Calculations on near-interface oxygen vacancy in a-HfO$_2$/a-Al$_2$O$_3$ (interface 2, depth 4.1 Å into a-HfO$_2$, 3 hafnium neighbors) with DFT-HSE06 (remark: one site in one model; the glass itself may hold the carrier; a lower structure may be missing; this method missed its lab check; includes rebonding) yield a vertical defect level above the valence band edge of amorphous HfO$_2$, charge state +2 to +1 of 5.54 eV, a lattice relaxation energy following the vertical +2 → +1 transition of 0.75 eV, a vertical defect level above the valence band edge of amorphous HfO$_2$, charge state +1 to +2 of 3.53 eV, a lattice relaxation energy following the vertical +1 → +2 transition of 1.26 eV and a configuration coordinate displacement ΔQ for the +2/+1 transition of 7.3 amu^½ Å. With DFT-HSE06, we obtain for hydrogen interstitial near the heterointerface of an amorphous HfO$_2$ film on amorphous SiO$_2$ (within amorphous HfO$_2$, 5.5 Å off interface 2, attached to 1 O in charge state q = +2, to 3 Hf in charge state q = -1) (remark: one site in one model; a metastable level; the glass itself may hold the carrier; the H stays a proton, with its electrons on the stack's own atoms; this method missed its lab check; includes rebonding) a vertical defect level above the valence band edge of amorphous HfO$_2$, charge state 0 to +1 of 4.20 eV, a lattice relaxation energy following the vertical 0 → +1 transition of 1.06 eV and a configuration coordinate displacement ΔQ for the +1/0 transition of 7.3 amu^½ Å.